Simulation summary

We ran r²SCAN + Landauer transport on interstitial O at the asymmetric 52.2° grain boundary (3 -4 0)/(2 -11 10) (Σ75) in CsCl-type RuAl (site ranked 2 of 127 from the most stable by a learned potential, 0.75 solute atoms per nm²) (remark: this method missed its lab check on pure metals' clean boundaries; it moved off that site as it relaxed) and found that its specific resistance added to the clean boundary's is 0.081 fΩ m², its specific resistance is 1.42 fΩ m², its mean electron reflection probability (incident from the (3 -4 0) grain) is 65.8 %, its mean electron reflection probability (incident from the (2 -11 10) grain) is 66.0 % and its Landauer conductance per area is 0.4637 ×10¹⁵ S/m².
We ran r²SCAN + Landauer transport on the Ta-substituted Σ5 (310)[001] STGB (Ni site) of CsCl-type NiAl (3.86 solute atoms per nm²) (remark: this method missed its lab check on pure metals' clean boundaries; may not be converged) and found that its specific resistance added to the clean boundary's is 0.488 fΩ m², its specific resistance is 1.06 fΩ m², its mean electron reflection probability is 51.6 % and its Landauer conductance per area is 0.4850 ×10¹⁵ S/m².
When the Ni-decorated Σ5 (310)[001] symmetric tilt grain boundary in bcc Mo (substituting for Mo, 6.37 solute atoms per nm²) is calculated with r²SCAN + Landauer transport (remark: this method missed its lab check on pure metals' clean boundaries; the solute changed the boundary's structure), the specific resistance added to the clean boundary's is 0.239 fΩ m², the specific resistance is 0.905 fΩ m², the mean electron reflection probability is 52.6 % and the Landauer conductance per area is 0.5816 ×10¹⁵ S/m².
When P at the (101̄2)[12̄10] symmetric tilt grain boundary in hcp Ru (substituting for Ru, 5.84 solute atoms per nm²) is calculated with PBEsol + Landauer transport (remark: the same calculation in r2SCAN missed its lab check on pure metals' clean boundaries; may not be converged), the specific resistance added to the clean boundary's is -0.080 fΩ m², the specific resistance is 0.465 fΩ m², the mean electron reflection probability is 44.6 % and the Landauer conductance per area is 0.9601 ×10¹⁵ S/m².
We ran LAK + Landauer transport on N at the Σ9 symmetric tilt GB in fcc Rh with boundary plane (221) and tilt axis [11̄0] (interstitial, 1.15 solute atoms per nm²) (remark: the same calculation in r2SCAN missed its lab check on pure metals' clean boundaries; may not be converged) and found that its specific resistance added to the clean boundary's is 0.032 fΩ m², its specific resistance is 0.429 fΩ m², its mean electron reflection probability is 49.4 % and its Landauer conductance per area is 1.152 ×10¹⁵ S/m².
We ran LAK + Landauer transport on S-for-Ni substitution at the (111) twin boundary of MnP-structure NiSi (2.63 solute atoms per nm²) (remark: the same calculation in r2SCAN missed its lab check on pure metals' clean boundaries; may not be converged) and found that its specific resistance added to the clean boundary's is 0.21 fΩ m², its specific resistance is 1.84 fΩ m², its mean electron reflection probability is 52.8 % and its Landauer conductance per area is 0.2868 ×10¹⁵ S/m².
When Ti at the coherent twin boundary of a Σ3 (111)[11̄0] symmetric tilt bicrystal of fcc Cu (substituting for Cu, 6.02 solute atoms per nm²) is calculated with PBEsol + Landauer transport (remark: the same calculation in r2SCAN missed its lab check on pure metals' clean boundaries; the solute hardly binds there; the solute's site lies off the boundary plane; may not be converged), the specific resistance added to the clean boundary's is 0.792 fΩ m², the specific resistance is 0.819 fΩ m², the mean electron reflection probability is 47.7 % and the Landauer conductance per area is 0.5829 ×10¹⁵ S/m².
We ran LAK + Landauer transport on P substituted for Si at the (131) twin boundary in TiSi₂ (C54 structure) (1.37 solute atoms per nm², with a the shortest axis and c the longest) (remark: the same calculation in r2SCAN missed its lab check on pure metals' clean boundaries; may not be converged) and found that its specific resistance added to the clean boundary's is 0 fΩ m², its specific resistance is 1.90 fΩ m², its mean electron reflection probability is 54.5 % and its Landauer conductance per area is 0.2860 ×10¹⁵ S/m².